First-principles data

r2SCAN+U predicts that BaCr(AsO₄)₂ in C2/m has a gap slope with pressure of 4.3 meV/GPa, a theoretical gap slope with log volume of -0.24 eV, a theoretical least direct gap slope with log volume of -0.23 eV, a log moment slope with log volume of 0.18 and a hydrostatic bulk modulus of 56.3 GPa. r2SCAN+rVV10 predicts that C₂₄H₂₈B₂N₁₆O₂Sr in P-1 has a gap slope with pressure of -147 meV/GPa, a theoretical gap slope with log volume of 1.73 eV, a theoretical least direct gap slope with log volume of 1.72 eV and a hydrostatic bulk modulus of 11.8 GPa. r2SCAN gives Y₃GaS₆ in Cmc2₁ a gap slope with pressure of -30.1 meV/GPa, a theoretical gap slope with log volume of 2.08 eV, a theoretical least direct gap slope with log volume of 2.18 eV and a hydrostatic bulk modulus of 68.9 GPa. r2SCAN+rVV10 gives YAsS₄ in P-1 a gap slope with pressure of -131 meV/GPa, a theoretical gap slope with log volume of 2.45 eV, a theoretical least direct gap slope with log volume of 2.43 eV and a hydrostatic bulk modulus of 18.8 GPa. r2SCAN gives Rb3LaAs2O6 in P-3m1 a gap slope with pressure of 11.9 meV/GPa, a theoretical gap slope with log volume of -0.43 eV and a hydrostatic bulk modulus of 36.3 GPa. r2SCAN+rVV10 gives Fr₂NaInBr₆ in Fm-3m a gap slope with pressure of 57.9 meV/GPa, a theoretical gap slope with log volume of -1.25 eV, a theoretical least direct gap slope with log volume of -1.25 eV and a hydrostatic bulk modulus of 21.5 GPa. r2SCAN+U gives MgMn₆O₁₂ in Cc a gap slope with pressure of -48.7 meV/GPa, a theoretical gap slope with log volume of 5.38 eV, a log moment slope with log volume of 0.26 and a hydrostatic bulk modulus of 110 GPa. r2SCAN predicts that CsNa₃TiO₄ in P-1 has a gap slope with pressure of 92.0 meV/GPa, a theoretical gap slope with log volume of -4.28 eV, a theoretical least direct gap slope with log volume of -4.32 eV and a hydrostatic bulk modulus of 46.5 GPa. r2SCAN+U gives quadruple perovskite CaCu₃Mn₄O₁₂ a gap slope with pressure of 12.0 meV/GPa, a theoretical gap slope with log volume of -2.63 eV, a theoretical least direct gap slope with log volume of -4.48 eV, a log moment slope with log volume of 0.93 and a hydrostatic bulk modulus of 220 GPa. r2SCAN gives YBiSn₂O₇ in Imma a gap slope with pressure of 9.0 meV/GPa, a theoretical gap slope with log volume of -1.62 eV, a theoretical least direct gap slope with log volume of -1.62 eV and a hydrostatic bulk modulus of 181 GPa. r2SCAN+rVV10 predicts that C₄H₁₄MgN₂O₁₀P₂ in P2₁ has a gap slope with pressure of -12.0 meV/GPa, a theoretical gap slope with log volume of 0.39 eV, a theoretical least direct gap slope with log volume of 0.39 eV and a hydrostatic bulk modulus of 32.4 GPa. r2SCAN gives cubic Rb₂KInF₆ a gap slope with pressure of 71.3 meV/GPa, a theoretical gap slope with log volume of -2.75 eV, a theoretical least direct gap slope with log volume of -4.50 eV and a hydrostatic bulk modulus of 38.7 GPa.